First-principles data

According to GGA-PBEsol, CSi₇ (I4̄2m) has a calculated minimum vertical band gap of 0.254 eV.
At the r2SCAN meta-GGA level, Al₃P₂Sb (I4̄m2) (under uniaxial strain of +2% in the [001] direction) shows a calculated minimum vertical band gap of 1.517 eV.
According to r2SCAN meta-GGA, MoAl₄ (R3̄m) has a ρλ figure of merit for c-axis transport of 13.83 10⁻¹⁶ Ω m².
According to GGA-PBEsol, Pd₅Pb (R32) has a DOS within ~0.2 eV of EF of 0.710 states/eV per atom.
According to r2SCAN meta-GGA, CsYCdBr6 (P312) (remark: doubtful) has a hole effective mass mh* harmonically averaged over directions of 4.113 m_e.
According to r2SCAN+rVV10, Ti₃Co₂Ni₃ (P6̄2m) has an average volume per atom of 12.4 Å3/atom.
According to DFT-LDA, RbHgBiBr₃Cl₃ (P1) (remark: doubtful) has a hole effective mass mh* harmonically averaged over directions of 5.575 m_e.
According to GGA-PBEsol, HfZrCo₂As₂ (P4̄m2) (constrained to the HfZrIr₂As₂ lattice) has a calculated minimum vertical band gap of 0.816 eV.